Computed values

MnBaSO (P2$_{1}$/m, #11), +1% biaxial strain parallel to (010) by GGA-PBEsol (remark: doubtful: it relaxed to a cell whose proportions differ from the given one's by over 8%) → volume 19.3 Å³/atom